First-principles data

Formula & Space group & Case & Functional & Remark & Result \\
\hline
Fe5Mn3 & I4/mmm & - & DFT (r2SCAN) & - & electronic DOS in a window of about ±0.2 eV centered on the Fermi energy 0.862 states/eV per atom; spin polarization around the Fermi energy -72.10 %; max. atomic spin moment ms 3.587 μ_B \\
Ni3PdPt & Imm2 & - & mBEEF & - & electronic DOS in a window of about ±0.2 eV centered on the Fermi energy 0.703 states/eV per atom; spin polarization around the Fermi energy -52.44 %; max. atomic spin moment ms 0.944 μ_B \\
Nb2S2SeTe & - & 2D sheet & WC & - & electronic DOS in a window of about ±0.2 eV centered on the Fermi energy 0.817 states/eV per atom \\
Pt4Te & P-421c & on the lattice of Pt4Se & DFT-PBEsol & doubtful: the average over energy may be far from the value at the Fermi level itself, and can even change the other way & electronic DOS in a window of about ±0.2 eV centered on the Fermi energy 0.364 states/eV per atom \\
Ti4SnSiC2 & P-6m2 & -1% uniaxial strain along [11-20] & vdW-DF-cx & - & electronic DOS in a window of about ±0.2 eV centered on the Fermi energy 0.406 states/eV per atom \\
Mo2TiSi3Ge3 & C2 & +2.4% uniaxial strain along [010] & hybrid DFT (HSE06) & - & electronic DOS in a window of about ±0.2 eV centered on the Fermi energy 0.158 states/eV per atom \\
Au2VNb3 & P1 & - & hybrid DFT (HSE06) & - & electronic DOS in a window of about ±0.2 eV centered on the Fermi energy 0.493 states/eV per atom \\
YGe3 & Cmcm & - & hybrid DFT (HSE06) & - & electronic DOS in a window of about ±0.2 eV centered on the Fermi energy 0.265 states/eV per atom \\